beta-Ga2O3 (space group C2/m), Fe on Ga's site next to Li on Ga's site, charge +1, spin 3, on the Ga site with 4 O at a mean 1.84 Å and the Ga site with 6 O at a mean 2.00 Å, about C1 symmetry, nucleus: Ga with 4 O at 1.82 to 1.90 Å, 5.42 Å from the atom with the most spin
functional: DD-PBE0 on HSE06 geometries
remark: the isotropic part lacks core polarization
⁶⁹Ga isotropic hyperfine coupling: -13.3 MHz
axial hyperfine coupling constant b of ⁶⁹Ga (with A∥ = a + 2b): 0.21 MHz

wurtzite gallium nitride (space group P6₃mc, No. 186), nearest-neighbor Mn_Ga–O_N pair, charge +1, spin 2, about Cs symmetry, nucleus: Ga with 4 N at 1.94 to 1.95 Å, 3.11 Å from the atom with the most spin, mean of 2 alike
functional: HSE06
remark: the isotropic part lacks core polarization
⁶⁹Ga isotropic hyperfine coupling: 13.7 MHz
axial hyperfine coupling constant b of ⁶⁹Ga (with A∥ = a + 2b): 1.03 MHz

rutile TiO2 (space group P42/mnm), Al on Ti's site next to Ga on Ti's site, charge -1, spin 1/2, about C1 symmetry, nucleus: Ga with 6 O at 1.94 to 2.06 Å, part of the defect, 2.06 Å from the atom with the most spin
functional: PBEsol on HSE06 geometries
remark: this charge is never the stable one; the isotropic part lacks core polarization
⁶⁹Ga isotropic hyperfine coupling: -57.1 MHz
axial hyperfine coupling constant b of ⁶⁹Ga (with A∥ = a + 2b): -0.63 MHz

InGaZnO4 (space group P2/m), vacancy of O next to a vacancy of O, Ga and Zn ordered in rows, charge +1, spin 1/2, on the O site with 3 In and 1 Zn at a mean 2.12 Å and the O site with 3 In and 1 Zn at a mean 2.12 Å, about C2h symmetry, nucleus: Ga with 5 O at 1.88 to 2.15 Å, 3.62 Å from the atom with the most spin, mean of 4 alike
functional: r²SCAN on HSE06 geometries
remark: this charge is never the stable one; the isotropic part lacks core polarization; in a test radical the isotropic part was over 25% off the all-electron value
⁶⁹Ga isotropic hyperfine coupling: 22.1 MHz
axial hyperfine coupling constant b of ⁶⁹Ga (with A∥ = a + 2b): 0.13 MHz

alpha-Al2O3 (space group R-3c), Ga on Al's site next to Mg on Al's site, charge +2, spin 3/2, about C1 symmetry, nucleus: Ga with 6 O at 1.87 to 2.08 Å, part of the defect, 4.92 Å from the atom with the most spin
functional: r²SCAN on HSE06 geometries
remark: the isotropic part lacks core polarization; in a test radical the isotropic part was over 25% off the all-electron value
⁶⁹Ga isotropic hyperfine coupling: -5.14 MHz
axial hyperfine coupling constant b of ⁶⁹Ga (with A∥ = a + 2b): 0.41 MHz

zinc-blende GaAs (space group F-43m), O on As's site next to Se on As's site, charge +1, spin 1/2, about Cs symmetry, nucleus: Ga with 2 As at 2.46 Å and 1 Se at 2.58 Å, with the most spin
functional: DD-PBE0 on HSE06 geometries
remark: this charge is never the stable one; the isotropic part lacks core polarization
⁶⁹Ga isotropic hyperfine coupling: 2177 MHz
axial hyperfine coupling constant b of ⁶⁹Ga (with A∥ = a + 2b): 67.5 MHz

zinc-blende GaP (space group F-43m), vacancy of P next to interstitial H, charge +1, spin 1/2, about Cs symmetry, nucleus: Ga with 4 P at 2.36 to 2.38 Å, 3.87 Å from the atom with the most spin, mean of 2 alike
functional: HSE06
remark: this charge is never the stable one; the isotropic part lacks core polarization
⁶⁹Ga isotropic hyperfine coupling: 72.5 MHz
axial hyperfine coupling constant b of ⁶⁹Ga (with A∥ = a + 2b): 3.53 MHz